otherwise H-covered Si(001)-2×1, reaction GeH4(g) → GeH3* + H* (dissociative adsorption) at the two atoms of one dimer (bare Ge and bare Ge), 2.36 nm² cell by transition-state theory on r2SCAN+rVV10 (remark: this method missed its lab check on barriers) => log₁₀ of the first-order rate constant for reaction from the adsorbed state, in s⁻¹, at 800 °C 9.7
OH-terminated α-cristobalite SiO2(101), 4.9 single SiOH/nm², reaction O-SiMe2(NMe2)* + H2O2 → O-SiMe(NMe2)(OMe)* + H2O (oxidant's insertion; following O-H* + SiMe2(NMe2)2 → O-SiMe2(NMe2)* + HNMe2; the grafted Si is bonded to one O of the surface), A = 1.63 nm² per surface cell by transition-state theory on ωB97M-V//r2SCAN+rVV10 (remark: not checked against measurements; a structure isn't fully relaxed) => log₁₀ of the first-order rate constant for reaction from the adsorbed state, in s⁻¹, at 300 °C -9.9, log₁₀ of the first-order rate constant for reaction from the adsorbed state, in s⁻¹, at 400 °C -6.5
clean Si(001)-2×1 at an in-plane strain of −1.5%, reaction SiH2Cl2(g) → SiH2Cl* + Cl* (dissociative adsorption; the two halves go to the two atoms of one dimer) at whichever two nearby dimer atoms give the lowest path (bare Si and bare Si), A = 2.29 nm² per surface cell by transition-state theory on HSE06-D3(BJ)//r2SCAN+rVV10 (remark: r2SCAN+rVV10 missed its lab check on barriers) => log₁₀ of the first-order rate constant for reaction from the adsorbed state, in s⁻¹, at 800 °C 11.5, log₁₀ of the first-order rate constant for reaction from the adsorbed state, in s⁻¹, at 1000 °C 11.6
adsorbate-free GaN(10-10), reaction Mg(C5H5)2(g) → MgC5H5* + C5H5* (dissociative adsorption; MgC5H5 goes to the N atom and C5H5 to the Ga atom) at two top atoms that surface each other across a trough (bare Ga and bare N), A = 1.32 nm² per surface cell by transition-state theory on ωB97M-V//r2SCAN+rVV10 (remark: r2SCAN+rVV10 missed its lab check on barriers; a higher saddle may lie on the way; a lower path may exist; crowded by its periodic images; the saddle covers only a later part of the step) => base-10 logarithm of the rate constant (s⁻¹) at 700 °C, with the start of the path as the reference state 11.1, base-10 logarithm of the rate constant (s⁻¹) at 900 °C, with the start of the path as the reference state 11.5, base-10 logarithm of the rate constant (s⁻¹) at 1100 °C, with the start of the path as the reference state 11.7
amorphous HfO2 with 6.7 OH groups per square nanometer, reaction O-H* + AlCl3 → O-AlCl2* + HCl (first ligand exchange), A = 1.19 nm² per surface cell by transition-state theory on HSE06-D3(BJ)//r2SCAN+rVV10 (remark: r2SCAN+rVV10 missed its lab check on barriers; a higher saddle may lie on the way; a more strongly bound state lies off this path; one patch of a glass that a learned potential made; the products lie above the transition state) => log₁₀ of the first-order rate constant for reaction from the adsorbed state, in s⁻¹, at 100 °C 1.9, log₁₀ of the first-order rate constant for reaction from the adsorbed state, in s⁻¹, at 200 °C 4.1, log₁₀ of the first-order rate constant for reaction from the adsorbed state, in s⁻¹, at 300 °C 5.6, log₁₀ of the first-order rate constant for reaction from the adsorbed state, in s⁻¹, at 400 °C 6.6
bare Ir(111), reaction Co(C5H5)(CO)* → Co(C5H5)* + CO* (further dissociation; following CoCp(CO)2 → Co(C5H5)(CO)* + CO*; the grafted Co is bonded to three Ir of the surface), 1.02 nm² cell by transition-state theory on r2SCAN+rVV10 (remark: not checked against measurements; a structure isn't fully relaxed; other bonds change too; the saddle may be that of another motion) => base-10 logarithm of the rate constant (s⁻¹) at 100 °C, with the start of the path as the reference state 11.1, base-10 logarithm of the rate constant (s⁻¹) at 200 °C, with the start of the path as the reference state 11.5, base-10 logarithm of the rate constant (s⁻¹) at 300 °C, with the start of the path as the reference state 11.7, base-10 logarithm of the rate constant (s⁻¹) at 400 °C, with the start of the path as the reference state 11.9
clean Si(001)-(2×1) with one subsurface Sn atom just below the reaction site, reaction AsH3(g) → AsH2* + H* (dissociative adsorption) at the two atoms of one dimer (bare Si and bare Si), A = 2.36 nm² per surface cell by transition-state theory on RPBE//r2SCAN+rVV10 (remark: r2SCAN+rVV10 missed its lab check on barriers; the adsorbed state is at another site) => log₁₀ of the first-order rate constant for reaction from the adsorbed state, in s⁻¹, at 400 °C 8.8, log₁₀ of the first-order rate constant for reaction from the adsorbed state, in s⁻¹, at 600 °C 9.7, log₁₀ of the first-order rate constant for reaction from the adsorbed state, in s⁻¹, at 800 °C 10.2, log₁₀ of the first-order rate constant for reaction from the adsorbed state, in s⁻¹, at 1000 °C 10.6
AlN(0001) with NH2 (θ = 0.75) and NH3 (θ = 0.25) coadsorbed on separate surface Al atoms, etch step *Al + *NH2 + HCl(g) + H2O(g) → *Al-Cl + H2O(g) + NH3(g) (HCl turning NH2 into NH3, with H2O as the proton's relay), surface area of 1.00 nm² per cell by transition-state theory on ωB97M-V//r2SCAN+rVV10 (remark: not checked against measurements; the polar slab has an unscreened field) => log10 of the unimolecular rate constant in s⁻¹ at 25 °C, intermediate to transition state -8.4, log10 of the unimolecular rate constant in s⁻¹ at 250 °C, intermediate to transition state 1.1, log10 of the unimolecular rate constant in s⁻¹ at 600 °C, intermediate to transition state 6.2